According to DFT-HSE06, the complex formed by vanadium substituting for Si and a C antisite on the Si site in 4H-carborundum (P6_3mc, No. 186) (4H polytype, charge -1, spin 1, on the quasi-cubic site of Si and the quasi-cubic site of Si, about C1 symmetry, nucleus: Si with 4 C at 1.88 to 1.92 Å, 3.03 Å from the atom with the most spin) (remark: the isotropic part lacks core polarization) has a ²⁹Si A-tensor principal component of least magnitude of -14.1 MHz, a ²⁹Si principal hyperfine coupling constant (intermediate in magnitude) of -14.5 MHz and a ²⁹Si principal hyperfine coupling constant of largest magnitude of -16.6 MHz.